First-principles data

Compound, Space group, Method, Remark, Result
La3RhIn5, P-62m, r2SCAN meta-GGA, -, V/N 27 Å³/atom
TaPt9Sn2, P4/mmm, r2SCAN meta-GGA, -, V/N 16 Å³/atom
AgZn2GaTe4, I-42m, GW (G₀W₀@r²SCAN), -, computed direct band gap 1.86 eV; quasiparticle weight at the valence band maximum 0.78; Z(CBM) 0.79; computed band gap including spin-orbit coupling 1.63 eV; computed smallest direct gap including spin–orbit coupling (SOC) 1.63 eV
MgZrRh2, P4/mmm, r2SCAN meta-GGA, -, optical absorption per unit volume of a small spherical particle in water between 400 and 700 nm 17 μm²/μm³; optical absorption per unit volume of a small spherical particle in water between 700 and 1350 nm 4.7 μm²/μm³
RbSrErBr6, P-31c, HSE06 hybrid DFT, 4f levels left out, computed direct band gap 5.97 eV
Ti3SBr7, P3m1, r²SCAN+U+rVV10, -, Ti 3d electron count per atom (filled states) 2.5; occupied Ti 3d band center relative to the valence band maximum -2.22 eV; S 3p electron count per atom (filled states) 4.7; occupied S 3p band center relative to the valence band maximum -2.43 eV; Br 4p electron count per atom (filled states) 5.4; occupied Br 4p band center relative to the valence band maximum -2.99 eV
C13H22O, P2_1, r²SCAN+rVV10, -, computed bandgap 4.0 eV
Zn2InAs2, P-3m1, r2SCAN meta-GGA, -, λ_dip (reflectance) 450 nm; dip reflectivity R_dip 49 %